First-principles data

gas-phase oxidative addition IrCp(CO) + GeH4 → IrH(GeH3)Cp(CO)
functional: ωB97X-D3(BJ)
entropy of activation at 298 K and 1 bar relative to the separated reactants on the triplet path: -136.0 J/(mol K)
zero-point correction to the triplet barrier height measured from the separated reactants: -0.5 kJ mol⁻¹

gas-phase silylation reaction Al(CH₃)₂Cl + Si₂Cl₆ → Al(SiCl₃)(CH₃)₂ + SiCl₄
functional: ωB97X-D3(BJ)
entropy of activation at 298 K with respect to the free reactants (singlet channel, 1 bar standard state): -193.3 J/(mol K)
ΔZPVE from the separated reactants to the singlet TS: 3.6 kJ mol⁻¹

gas-phase formation of W(OH)₃Cl₂ and HCl from W(OH)₂Cl₃ and H₂O by protonolysis
functional: ωB97X-D3(BJ)
activation entropy at 298 K and 1 bar relative to the separated reactants on the doublet surface: -159.5 J/(mol K)
ZPE(TS) − ΣZPE(isolated reactants) for the doublet path: -0.4 kJ mol⁻¹

gas-phase reaction Rh(Me-amd)(CO)₂ + CH₃OH → RhH(Me-amd)(CH₃O)(CO)₂, Me-amd: N,N'-dimethylacetamidinate
functional: ωB97X-D3(BJ)
entropy of activation at 298 K with respect to the free reactants (singlet channel, 1 bar standard state): -168.9 J/(mol K)
ΔZPVE from the separated reactants to the singlet TS: -7.2 kJ mol⁻¹

gas-phase formation of Hf(CH₃O)₂I₂ and HI from Hf(CH₃O)I₃ and CH₃OH by protonolysis
functional: ωB97X-D3(BJ)
entropy of activation at 298 K with respect to the free reactants (singlet channel, 1 bar standard state): -153.8 J/(mol K)
ΔZPVE from the separated reactants to the singlet TS: -12.2 kJ mol⁻¹

vapor-phase protonolysis of Al(N(CH₃)₂)3 with PH₃, yielding Al(N(CH₃)₂)2(PH₂) + HN(CH₃)₂
functional: ωB97X-D3(BJ)
entropy of activation at 298 K with respect to the free reactants (singlet channel, 1 bar standard state): -137.0 J/(mol K)
ΔZPVE from the separated reactants to the singlet TS: -1.6 kJ mol⁻¹

gas-phase formation of Nb(HCOO)(CH₃)₃Cl and HCl from Nb(CH₃)₃Cl₂ and HCOOH by protonolysis
functional: ωB97X-D3(BJ)
entropy of activation at 298 K with respect to the free reactants (singlet channel, 1 bar standard state): -183.2 J/(mol K)
ΔZPVE from the separated reactants to the singlet TS: -7.0 kJ mol⁻¹

the gas-phase ligand exchange NbH3Cp2 + SiH2Cl2 → NbH2Cp2Cl + SiH3Cl
functional: ωB97X-D3(BJ)
entropy of activation at 298 K with respect to the free reactants (singlet channel, 1 bar standard state): -168.0 J/(mol K)
ΔZPVE from the separated reactants to the singlet TS: 9.0 kJ mol⁻¹